r2SCAN+U run on Bi2FeAlO6 (space group P21/c) finished: largest atom-resolved magnetic moment = 4.01 Bohr magnetons, μ_0M = 0.00 T, energy of the lowest non-ferromagnetic order relative to the ferromagnetic state = -8.8 meV per magnetic atom
r2SCAN meta-GGA run on cubic LaTiO₃ (space group Pm3̄m) finished: E_f = -3.48 eV/atom